Rb2SBr6 (Fm-3m)
functional: r²SCAN+rVV10
E_hull: 3 meV atom⁻¹
cohesive energy of the solid: 2.46 eV/atom
crystal density: 4.11 g/cm3

Hf4ZnGa11 (P4mm)
functional: r2SCAN meta-GGA
Hf 5d electron count per atom (filled states): 3.4
Hf 5d-band center vs. E_F (occupied states): -2.73 eV
Zn 3d electron count per atom (filled states): 9.9
Zn 3d-band center vs. E_F (occupied states): -7.66 eV
Ga 4s electron count per atom (filled states): 1.0
Ga 4s-band center vs. E_F (occupied states): -6.74 eV

K2NaBiBr6 (P21/c)
functional: r²SCAN+rVV10
volume per atom: 32.6 Å³ per atom

CaLa2Rh4Sn3 (P-4m2)
functional: r2SCAN meta-GGA
heat of formation: -0.76 eV/atom

KYCuSe3 (P2_1/m)
functional: r²SCAN+rVV10
reflectivity (450 nm): 18 %
reflectivity (550 nm): 12 %
reflectivity (633 nm): 14 %
reflectivity (650 nm): 15 %

RbNaCd3O4 (Cm)
functional: r2SCAN meta-GGA
Bader partial charge averaged over Rb sites: 0.83 e
Bader partial charge averaged over Na sites: 0.85 e
Bader partial charge averaged over Cd sites: 1.14 e
Bader partial charge averaged over O sites: -1.27 e

K2U2Se5 (Cmce)
functional: r²SCAN+rVV10
J_s: 0.19 T

CrFe2Ni (I4/mmm)
functional: r2SCAN meta-GGA
reflectivity (450 nm): 60 %
reflectivity (550 nm): 60 %
reflectivity (633 nm): 60 %
reflectivity (650 nm): 60 %